{"formula": "AlRh", "sg": "No. 156", "xc": "PBEsol", "density of states within about 0.2 eV of the Fermi energy [states/eV per atom]": 0.693, "average v_F [10⁵ m/s]": 4.730, "direction-averaged ω_p [eV]": 5.995, "free-carrier plasma energy in the ab plane [eV]": 6.831, "free-carrier plasma energy in the c direction [eV]": 3.807, "ρ × λ (directional average) [10⁻¹⁶ Ω m²]": 7.682}
{"formula": "CaPbS2", "sg": "P4/mmm", "xc": "PBE", "cell volume per atom [Å^3/atom]": 25.3}